Simulation summary

monoclinic ZrO₂ (P2₁/c, No. 14), complex of interstitial F and N substituting for O, charge -1, spin 1/2, on the O site with 3 Zr at a mean 2.09 Å, about C1 symmetry, nucleus: Zr with 6 O at 2.08 to 2.32 Å, 1 N at 2.12 Å and 1 F at 2.28 Å, 2.12 Å from the atom with the most spin by DD-PBE0 on HSE06 geometries (remark: this charge is never the stable one; the sign means little, as η is near 1) => ⁹¹Zr nuclear quadrupole coupling constant (NQCC) 18.4 MHz
ordered Hf₀.₅Zr₀.₅O₂ (Pc, No. 7), Sc substituting for Hf, polar orthorhombic phase, Hf and Zr in alternate (001) planes, charge 0, spin 1/2, about C1 symmetry, nucleus: Zr with 7 O at 2.02 to 2.27 Å, 2.27 Å from the atom with the most spin by PBEsol on HSE06 geometries (remark: a lower, rearranged state exists) => ⁹¹Zr nuclear quadrupole coupling constant (NQCC) -29.7 MHz, N↑ − N↓ in the atom's Voronoi cell -0.008 electrons